Computed values

Formula	System	Method	Si effective coordination number	Mean Si bond length [Å]	Zr effective coordination number	Mean Zr bond length [Å]	O effective coordination number	Mean O bond length [Å]
Si-doped t-ZrO2 (P42/nmc, 6.25% Si on cation sites)	zero pressure, one Zr30Si2O64 SQS	r²SCAN+rVV10	4.0	1.676	6.5	2.140	3.0	2.079